First-principles data

Within r2SCAN+rVV10, CrTa2S6(20-1) (C2/m) is found to have a work function of 5.4 eV.
BaSr2Sn3O9 (C2) was studied in HSE06, where its volume equals 13 Å³ per atom.